Calculated properties

Compound  Space group  Method  Compression modulus [GPa]
Y₆Bi₁₇IrO₃₆  P1  r²SCAN  54
GdNi₂Ga  Pna2₁  r²SCAN  120
Sc₆CN₂  C2/m  r²SCAN  101
ScNb₄C₄  C2/m  r²SCAN  227
Sc₃PdAl₃Ge₂  P6̄2m  r²SCAN  109
Mg8FeIn7F40  C2  r²SCAN  90
MgAs₂O₄  P4₂/mbc  r²SCAN  63
CsHgBrCl₂  P4/mmm  r²SCAN+rVV10  35